NbVMn$_2$, slab cut parallel to the (110) plane, approx. thickness 10 Å, Co instead of the outermost Mn
functional: DFT-PBEsol
D(E) averaged from about 0.2 eV below to about 0.2 eV above E$_F$: 0.687 states/eV per atom

Nb5Cr4Fe (P4/mmm), (110) surface, 4.3 Å film
functional: DFT-PBEsol
D(E) averaged from about 0.2 eV below to about 0.2 eV above E$_F$: 1.328 states/eV per atom
spin polarization P close to the Fermi level: -9.22 %
highest spin moment of any atom: 1.351 Bohr magnetons